We ran r²SCAN+rVV10 on the (10-11) surface of rhombohedral AuCu4 [R-3m, no. 166] (4.6 Å thick layer) and found that its density of states within about 0.2 eV of the Fermi level is 0.285 states/eV per atom. We ran DFT-PBE on the (111) surface of 3C-elemental silver (12.0 Å thick layer) and found that its density of states within about 0.2 eV of the Fermi level is 0.291 states/eV per atom. When the (110) surface of orthorhombic CoNiSi2 [Pmm2, no. 25] (6.6 Å thick layer) is calculated with DFT (LDA), the density of states within about 0.2 eV of the Fermi level is 0.647 states/eV per atom and the largest spin moment on one atom is 0.000 μB. When rhombohedral SrAg4Sb2 [R-3m, no. 166] is calculated with DFT-PBEsol, the density of states within about 0.2 eV of the Fermi level is 0.174 states/eV per atom. When the (11-20) surface of hexagonal titanium aluminide (TiAl) [P-6m2, no. 187] (7.1 Å thick layer) is calculated with DFT-PBE, the density of states within about 0.2 eV of the Fermi level is 0.897 states/eV per atom. We ran BLYP on the (100) surface of Ga [Cmce] (4.5 Å film) (remark: doubtful) and found that its density of states within about 0.2 eV of the Fermi level is 0.448 states/eV per atom. We ran r²SCAN+rVV10 on a film, in (001) orientation, of MoPt2 (thickness of about 12 Å, with substitution of the outermost Pt by Pd) and found that its density of states within about 0.2 eV of the Fermi level is 0.888 states/eV per atom. We ran DFT-PBEsol on the (110) surface of tetragonal VTiTaC3 [I4mm, no. 107] (4.3 Å thick layer) and found that its density of states within about 0.2 eV of the Fermi level is 0.459 states/eV per atom. We ran rev-vdW-DF2 on the (100) surface of cubic Li2AgCd [F-43m, no. 216] (6.9 Å thick layer) (remark: doubtful) and found that its density of states within about 0.2 eV of the Fermi level is 0.464 states/eV per atom. We ran PW91 on the (110) surface of tetragonal CdZnO2 [P4/mmm, no. 123] (6.8 Å thick layer) and found that its density of states within about 0.2 eV of the Fermi level is 0.046 states/eV per atom. When the (11-20) surface of rhombohedral CoCuSi4 [R-3m, no. 166] (5.8 Å thick layer) is calculated with BLYP, the density of states within about 0.2 eV of the Fermi level is 0.524 states/eV per atom. When the (10-10) surface of rhombohedral nickel carbide (5.2 Å thick layer) is calculated with DFT-PBEsol (remark: doubtful), the density of states within about 0.2 eV of the Fermi level is 0.648 states/eV per atom. We ran PW91 on orthorhombic TaNbAsP [Imm2, no. 44] and found that its density of states within about 0.2 eV of the Fermi level is 0.157 states/eV per atom and its mean Fermi velocity is 3.266 10⁵ m/s. When the (100) surface of W2MoSi6 [C2/m] (15.6 Å film) is calculated with DFT-PBEsol, the density of states within about 0.2 eV of the Fermi level is 0.335 states/eV per atom. We ran DFT-PBE on the (110) surface of Ru2ZnSi [P4/mmm] (8.2 Å film) and found that its density of states within about 0.2 eV of the Fermi level is 1.036 states/eV per atom. When the (001) surface of fcc indium (21.1 Å thick layer) is calculated with DFT-PBE (remark: doubtful), the density of states within about 0.2 eV of the Fermi level is 0.455 states/eV per atom. We ran LDA+SOC on cubic actinium dihydride (AcH2) [Fm-3m, no. 225] and found that its density of states within about 0.2 eV of the Fermi level is 0.301 states/eV per atom and its mean Fermi velocity is 5.649 10⁵ m/s. When the (001) surface of lautite (CuAsS) [Pnma, no. 62] (5.4 Å thick layer) is calculated with DFT-PBEsol, the density of states within about 0.2 eV of the Fermi level is 0.251 states/eV per atom. When the (111) surface of cubic Mn3Ge [Pm-3m, no. 221] (4.1 Å thick layer) is calculated with DFT-PBE, the density of states within about 0.2 eV of the Fermi level is 0.917 states/eV per atom, the spin polarisation near the Fermi level is 28.81 % and the largest spin moment on one atom is 0.945 μB. We ran DFT-PBEsol on the (010) surface of orthorhombic PdNiGe2 [Pmc21, no. 26] (18.0 Å thick layer) and found that its density of states within about 0.2 eV of the Fermi level is 0.415 states/eV per atom. When the (001) surface of CaAg [Cmcm] (13.7 Å film) is calculated with DFT-PBEsol, the density of states within about 0.2 eV of the Fermi level is 0.623 states/eV per atom. We ran DFT-PBE on the (001) surface of orthorhombic nickel germanide [Pnma, no. 62] (11.7 Å thick layer) and found that its density of states within about 0.2 eV of the Fermi level is 0.481 states/eV per atom. We ran AM05 on hexagonal tungsten phosphide (WP) [P-6m2, no. 187] and found that its density of states within about 0.2 eV of the Fermi level is 0.380 states/eV per atom and its mean Fermi velocity is 6.861 10⁵ m/s. When the (11-20) surface of trigonal PdNiIn3 [P3m1, no. 156] (4.4 Å thick layer) is calculated with DFT-PBEsol, the density of states within about 0.2 eV of the Fermi level is 0.518 states/eV per atom.